Relaxed structures from a DFT study of an N vacancy near the interface of SiO2 on the polar faces of Al0.25Ga0.75N

They can include metastable forms and reference structures, such as a clean host or a free molecule. Learned potentials proposed many of the starting structures, and made any amorphous part.

A periodic cell (Al40Ga118H12N149O146Si66, charge +1), relaxed in HSE06:
531
Lattice="11.0371 11.4701 0 -11.9201 11.4701 0 0.8757 -0.6175 24.9292" pbc="T T T"
N -2.991 7.174 0.494
N 2.3 8.836 0.45
N -3.431 18.652 0.503
N 1.853 20.3 0.454
N -6.866 11.055 0.596
N 4.613 11.062 0.6
N -2.084 4.152 0.695
N 3.291 5.712 0.721
N 0.157 6.441 0.707
N -6.064 7.921 0.697
N 5.42 7.928 0.696
N -2.526 15.626 0.696
N 2.846 17.179 0.735
N -0.288 17.91 0.719
N -0.727 9.557 0.846
N -5.686 16.359 0.751
N 5.791 16.356 0.758
N -1.116 1.132 0.942
N 1.027 3.386 0.855
N -3.708 10.311 0.852
N 7.772 10.317 0.857
N -10.048 11.875 0.877
N 1.435 11.884 0.877
N -1.557 12.602 0.944
N -4.707 13.369 0.876
N 6.773 13.37 0.884
N 0.586 14.86 0.867
N -1.172 21.028 0.853
N -7.795 14.159 0.961
N 3.684 14.159 0.971
Ga -1.192 7.705 1.227
Ga -7.393 9.29 1.216
Ga 4.089 9.295 1.216
Ga -1.633 19.178 1.24
Ga -0.33 4.693 1.335
Ga -3.458 5.402 1.253
Ga 1.917 7.029 1.261
Ga -4.269 8.502 1.306
Ga 7.211 8.509 1.315
Al -10.432 10.055 1.282
Al 1.049 10.061 1.274
Ga -5.139 11.548 1.349
Ga -8.184 12.311 1.314
Ga 3.296 12.314 1.326
Ga -0.775 16.164 1.348
Ga -3.9 16.877 1.253
Ga 1.473 18.496 1.274
Ga 2.78 3.97 1.423
Al 5.013 6.169 1.377
Al -2.002 10.848 1.426
Al 9.478 10.851 1.437
Ga 6.342 11.551 1.358
Ga -2.921 13.861 1.407
Ga 8.56 13.859 1.414
Ga 2.339 15.438 1.439
Al 4.569 17.634 1.386
Al 0.584 1.648 1.462
Al 0.143 13.121 1.465
Ga -6.021 14.637 1.502
Ga 5.458 14.635 1.513
N -3.459 5.438 3.245
N -1.219 7.71 3.206
N -7.385 9.218 3.223
N 4.097 9.221 3.222
N 1.091 9.976 3.198
N -3.897 16.917 3.245
N -1.657 19.184 3.221
N 0.65 21.443 3.204
N 0.616 1.637 3.326
N -0.322 4.682 3.283
N 4.996 6.214 3.279
N 1.962 7.006 3.251
N -4.335 8.474 3.254
N 7.148 8.48 3.265
N -2.05 10.787 3.302
N 9.432 10.788 3.313
N -5.162 11.554 3.3
N 6.32 11.553 3.312
N -8.206 12.319 3.289
N 3.275 12.32 3.302
N 0.175 13.111 3.332
N -0.761 16.154 3.297
N 4.551 17.676 3.292
N 1.52 18.471 3.269
N 2.796 3.993 3.359
N -2.964 13.874 3.351
N 8.517 13.867 3.359
N -6.025 14.673 3.415
N 5.453 14.665 3.428
N 2.357 15.459 3.377
Ga -0.713 9.491 3.84
Ga 1.02 3.432 3.938
Ga -2.098 4.202 3.92
Al 3.251 5.743 3.901
Ga 0.154 6.473 3.859
Ga -2.982 7.212 3.881
Al -6.07 7.979 3.86
Al 5.412 7.982 3.865
Al 2.374 8.75 3.871
Ga -3.837 10.265 3.896
Ga 7.648 10.269 3.916
Ga -6.92 11.012 3.911
Ga 4.563 11.01 3.916
Ga -9.981 11.79 3.87
Ga 1.497 11.789 3.871
Ga -1.616 12.588 3.907
Ga 9.87 12.587 3.924
Ga -7.811 14.12 3.941
Ga -2.544 15.677 3.922
Al -5.612 16.442 3.918
Al 5.866 16.432 3.928
Al 2.808 17.207 3.921
Ga -0.29 17.947 3.876
Ga -3.42 18.687 3.895
Al 1.931 20.219 3.88
Ga -1.15 20.965 3.858
Ga -4.728 13.338 3.961
Ga 6.755 13.334 3.977
Ga 3.669 14.118 3.959
Ga 0.579 14.905 3.952
N 3.221 5.745 5.805
N 0.171 6.439 5.835
N -2.981 7.23 5.833
N -6.083 8.011 5.774
N 5.4 8.018 5.782
N 2.39 8.726 5.803
N -0.732 9.498 5.789
N -9.996 11.799 5.82
N 1.48 11.799 5.824
N -1.628 12.577 5.844
N -5.609 16.437 5.816
N 5.865 16.419 5.83
N 2.775 17.202 5.839
N 1.947 20.192 5.811
N -1.162 20.973 5.81
N 0.984 3.436 5.871
N -2.053 4.202 5.87
N -3.884 10.297 5.854
N 7.607 10.302 5.877
N -6.902 10.996 5.88
N 4.582 10.995 5.887
N 9.861 12.573 5.862
N -4.75 13.303 5.898
N 6.73 13.296 5.919
N -7.822 14.112 5.884
N 3.657 14.105 5.91
N 0.546 14.911 5.894
N -2.496 15.681 5.872
N -0.272 17.914 5.857
N -3.414 18.71 5.85
Ga 2.768 3.951 6.449
Al -0.309 4.684 6.439
Al 1.911 6.966 6.402
Ga -1.199 7.721 6.423
Al -7.353 9.242 6.438
Al 4.126 9.242 6.441
Ga 1.029 10.009 6.417
Ga -2.079 10.773 6.405
Ga 9.415 10.772 6.442
Ga 0.144 13.081 6.434
Ga -2.963 13.864 6.439
Al -0.758 16.161 6.445
Al 1.467 18.441 6.416
Ga 0.598 21.49 6.438
Ga 0.602 1.616 6.453
Ga -3.414 5.449 6.505
Ga 4.995 6.237 6.494
Ga -4.322 8.496 6.477
Ga 7.16 8.501 6.494
Al -5.176 11.55 6.464
Al 6.305 11.541 6.485
Ga -8.237 12.305 6.468
Ga 3.245 12.292 6.471
Ga 8.524 13.857 6.453
Ga 5.44 14.636 6.514
Ga -6.042 14.652 6.483
Ga 2.331 15.403 6.482
Ga -3.859 16.929 6.514
Ga 4.562 17.706 6.492
Ga -1.636 19.207 6.453
N -0.312 4.652 8.325
N 1.91 6.943 8.306
N -2.09 10.761 8.339
N -0.762 16.126 8.338
N 1.47 18.411 8.33
N 0.635 1.571 8.397
N 2.798 3.913 8.389
N -1.24 7.735 8.366
N -4.37 8.466 8.444
N -7.319 9.212 8.356
N 4.154 9.223 8.37
N 1.018 10.061 8.38
N 9.418 10.757 8.381
N -5.187 11.571 8.361
N 6.28 11.552 8.392
N -8.267 12.347 8.432
N 3.215 12.318 8.441
N 0.164 13.04 8.378
N 8.515 13.839 8.376
N -2.972 13.854 8.36
N -6.075 14.695 8.441
N -1.663 19.227 8.404
N 0.607 21.542 8.405
N -3.467 5.421 8.458
N 5.041 6.236 8.491
N 7.116 8.477 8.46
N 5.404 14.658 8.489
N 2.365 15.346 8.471
N -3.905 16.91 8.472
N 4.608 17.696 8.499
Ga 0.097 6.45 8.914
Ga 2.35 8.739 8.873
Ga -1.658 12.555 8.935
Ga 9.859 12.563 8.949
Al -7.818 14.143 8.939
Ga -0.351 17.923 8.934
Ga 1.923 20.22 8.906
Ga 1.021 3.383 9.02
Ga -2.077 4.154 9.003
Ga 3.258 5.679 9.03
Ga -0.779 9.508 8.987
Ga -3.86 10.271 8.975
Ga 7.634 10.279 9.014
Ga -6.934 11.024 8.998
Ga 4.538 11.016 9.018
Al -9.992 11.821 9.008
Al 1.467 11.816 8.966
Ga 6.765 13.327 9.044
Ga -4.739 13.372 9.009
Al 3.682 14.066 8.997
Ga 0.528 14.831 8.989
Ga -2.539 15.627 9.015
Ga 2.828 17.164 8.986
Ga -2.996 7.217 9.082
Al -6.072 7.995 9.14
Al 5.407 7.992 9.137
Al -5.62 16.417 9.14
Al 5.871 16.396 9.139
Ga -3.431 18.706 9.105
Ga -1.162 20.995 9.058
N 0.127 6.486 10.835
N 2.303 8.696 10.816
N 1.432 11.807 10.848
N -1.673 12.574 10.836
N -7.845 14.18 10.788
N 1.905 20.124 10.843
N -2.05 4.107 10.917
N -3.84 10.282 10.892
N 7.683 10.301 10.918
N 9.863 12.584 10.852
N 3.643 14.051 10.892
N -2.503 15.566 10.931
N -0.309 17.936 10.857
N 0.988 3.306 10.967
N 3.182 5.731 11.02
N -2.986 7.223 11.021
N -0.778 9.538 10.977
O 4.417 10.938 11.039
N -6.975 11.001 10.994
N -9.964 11.827 10.955
N 6.837 13.331 10.981
N -4.686 13.377 10.953
N 0.529 14.749 11.006
N 2.748 17.157 11.044
N -6.162 8.054 11.135
N 5.324 8.074 11.103
N -5.619 16.404 11.11
N 5.866 16.379 11.096
N -3.412 18.715 11.052
N -1.099 21.03 11.059
Al 1.84 6.953 11.181
Ga 2.305 15.324 11.245
Al 1.404 18.402 11.176
Ga 1.018 10.022 11.283
Ga -8.173 12.431 11.382
Al 0.546 1.537 11.521
Ga -0.283 4.672 11.509
Ga -2.111 10.824 11.507
Ga 9.442 10.827 11.499
Ga -5.162 11.584 11.508
Al 0.052 12.943 11.502
Al -2.928 13.826 11.539
Al 8.604 13.843 11.52
Ga -0.76 16.142 11.539
Ga 5.437 14.529 11.603
Ga -6.105 14.551 11.599
Ga 0.722 21.496 11.55
Ga 2.737 3.889 11.658
Ga -3.315 5.4 11.672
Ga -1.197 7.715 11.705
Ga -4.284 8.534 11.665
Ga 7.185 8.556 11.66
Al 3.906 9.245 11.679
Al -7.557 9.315 11.653
Ga 3.126 12.355 11.747
Ga -3.773 16.879 11.681
Ga -1.615 19.205 11.731
Ga 4.956 6.223 11.809
Ga 4.557 17.676 11.812
Ga 6.527 11.65 11.898
O 0.241 0.963 13.14
O -8.802 9.712 13.09
O -0.232 12.358 13.111
O -6.726 13.569 13.087
O 5.104 13.552 13.13
H 2.8 3.784 13.18
O -0.056 5.174 13.233
H -0.967 7.87 13.216
O 2.948 9.342 13.178
H 2.874 12.177 13.245
O -2.598 13.599 13.224
O 8.869 13.631 13.22
H -1.398 19.315 13.25
O -5.014 11.375 13.271
O -0.485 16.62 13.26
O -2.73 5.318 13.378
O -3.97 8.906 13.428
O 7.359 9.019 13.438
O -3.161 16.77 13.377
O 4.967 6.184 13.637
O 9.054 11.094 13.634
O 4.525 17.496 13.627
O -2.426 11.036 13.702
Si 7.414 10.569 13.845
Si -1.622 12.533 13.923
Si 9.871 12.589 13.919
Si -4.006 10.395 14.022
Si -1.341 5.275 14.189
Si -1.785 16.727 14.206
Si -8.464 9.362 14.696
Si -6.626 13.825 14.689
Si 4.875 13.965 14.667
O 3.034 19.301 14.694
Si 3.153 9.278 14.802
O -7.195 10.298 14.938
O 3.337 14.462 14.867
O -5.489 14.989 14.876
O 6.013 15.102 14.885
O 4.341 10.353 14.962
Si 3.748 17.879 14.989
Si 4.275 6.354 15.085
O -1.25 4.023 15.203
O 3.076 5.254 15.246
O -1.298 6.573 15.192
O 3.571 7.793 15.177
O -8.122 14.208 15.176
O -1.689 15.473 15.213
O 2.485 16.857 15.205
O -1.766 18.027 15.204
O 6.871 10.876 15.33
O -0.811 1.486 15.448
O -1.219 12.929 15.434
O -4.584 10.453 15.54
O -6.164 12.589 15.614
O 0.791 14.728 15.647
O 1.223 3.254 15.679
O 5.105 12.752 15.704
Si 2.288 15.339 15.746
Si 2.754 3.778 15.833
O -9.648 9.532 15.782
O 1.905 9.595 15.799
Si -6.086 11.006 15.876
Si 5.358 11.175 15.885
Si -0.344 2.97 15.99
O -3.62 5.644 15.975
Si -0.773 14.411 15.976
O -4.047 17.007 15.99
Si -4.685 15.504 16.184
Si 6.796 15.615 16.187
Si -2.42 6.713 16.329
Si -2.897 18.132 16.342
O 5.262 6.356 16.396
O -6.366 6.51 16.352
O 8.646 8.249 16.539
O -2.76 8.3 16.527
O -0.515 9.716 16.672
O -3.636 14.413 16.749
O -1.027 21.157 16.676
O 7.803 14.495 16.762
Si 1.017 9.434 17.158
Si 0.509 20.882 17.156
O 2.694 15.333 17.289
O 5.644 15.755 17.317
O 3.045 3.828 17.399
Si -1.953 9.43 17.374
Si 9.448 9.394 17.377
O -6.529 10.622 17.372
O 5.08 10.682 17.38
O -5.791 15.614 17.368
O -0.76 3.06 17.563
O -1.166 14.479 17.555
Si -5.804 5.788 17.734
O 8.535 10.715 17.656
O -2.853 10.752 17.653
Si 5.727 5.65 17.795
O -1.911 6.239 17.791
O -2.343 17.692 17.797
O 1.11 7.978 17.918
O 0.628 19.434 17.919
Si -2.303 2.975 18.097
Si -2.711 14.397 18.09
O -10.025 10.56 18.201
O 1.489 10.572 18.236
O -4.477 6.339 18.544
O 7.034 6.233 18.599
Si 2.75 16.113 18.694
Si 3.179 4.625 18.774
O 4.482 5.592 18.809
O 4.004 17.143 18.765
Si -2.963 5.812 18.949
O -1.554 8.933 18.866
Si -6.496 11.048 18.931
Si 5.004 11.078 18.95
O -2.917 13.045 18.922
O 8.549 13.06 18.885
O 1.43 17.031 18.883
O -2.056 20.381 18.867
O 1.894 5.588 18.962
Si -3.399 11.516 18.997
Si 8.067 11.532 19.008
Si -3.359 17.226 18.971
O -2.791 4.195 19.065
O -7.4 12.382 19.138
O 4.067 12.391 19.111
O -3.167 15.617 19.063
O -4.975 11.456 19.209
Si 1.434 7.104 19.271
O 6.501 11.513 19.3
Si 0.988 18.544 19.254
Si -10.207 11.094 19.736
O 2.959 14.917 19.742
O 3.371 3.432 19.829
O -6.978 9.752 19.801
O 4.503 9.77 19.786
Si 1.285 11.123 19.759
O 2.124 1.166 19.965
O 2.665 7.853 19.997
O 1.683 12.674 19.969
O 2.238 19.277 19.965
Si -8.325 13.33 20.09
Si 3.162 13.353 20.066
Si 9.99 9.834 20.197
Si -1.472 9.85 20.204
O -0.244 10.887 20.185
O 11.221 10.863 20.155
O -2.5 6.506 20.323
O 0.167 6.91 20.29
O -2.782 10.771 20.298
O 8.704 10.788 20.299
O -2.901 17.923 20.344
O -0.252 18.354 20.304
Si -8.169 9.103 20.697
Si 3.319 9.142 20.713
O -9.313 10.24 20.771
O 2.195 10.299 20.805
Si -1.22 7.142 21.083
Si -1.639 18.592 21.098
O -1.36 8.733 21.345
O -1.797 20.186 21.335
O -7.582 13.371 21.519
O 3.918 13.404 21.489
O -6.131 11.225 22.106
O 5.329 11.233 22.111
O -7.834 8.652 22.229
O 3.662 8.68 22.24
O -1.337 6.479 22.593
Si -6.677 12.637 22.61
Si 4.796 12.656 22.599
O -1.756 17.955 22.619
O 5.368 4.213 23.225
O 1.582 7.314 23.247
O -5.335 8.633 23.182
O 6.156 8.646 23.185
O 4.917 15.675 23.242
O 0.008 4.276 23.304
O 2.767 4.71 23.345
O -0.432 15.734 23.302
O 1.13 18.773 23.254
O -1.277 1.922 23.392
O -2.693 4.117 23.4
O -4.074 6.256 23.403
O -5.49 13.419 23.391
O -1.729 13.386 23.402
O 5.994 13.422 23.384
O -3.134 15.582 23.394
O 2.317 16.168 23.363
O -4.503 17.737 23.404
O 1.547 0.868 23.521
Si 2.72 8.385 23.547
Ga -5.462 10.371 23.534
Ga 6.014 10.385 23.535
O 1.097 12.344 23.524
Si 2.271 19.842 23.547
O 4.688 6.621 23.552
O -2.748 8.327 23.567
O 8.74 8.338 23.569
O -3.719 10.903 23.589
O 7.758 10.913 23.594
O 4.234 18.082 23.56
Ga 1.203 5.574 23.678
Si -2.515 6.742 23.679
O -9.454 9.857 23.678
O 2.028 9.868 23.685
O -1.146 10.345 23.66
O 10.332 10.353 23.652
O -7.794 12.124 23.749
O 3.67 12.162 23.736
Ga -4.897 15.193 23.727
Ga 6.58 15.194 23.733
Ga 0.753 17.036 23.69
Si -2.947 18.226 23.689
Si -1.267 3.465 23.807
Si 4.215 5.085 23.846
Si -5.327 7.229 23.849
Si 6.163 7.239 23.847
Si -1.711 14.931 23.808
Ga -0.201 0.596 23.888
Ga -0.647 12.062 23.89
Si 3.765 16.547 23.861
Si -2.621 9.848 24.014
Si 8.859 9.859 24.018
Si -9.201 11.408 24.047
Si 2.277 11.423 24.045
H 1.93 2.746 24.76
H 0.094 9.039 24.756
H -3.87 12.723 24.781
H 7.608 12.724 24.789
H 1.491 14.226 24.772
H -0.352 20.508 24.763
H -6.82 13.577 24.878
H 4.652 13.578 24.887
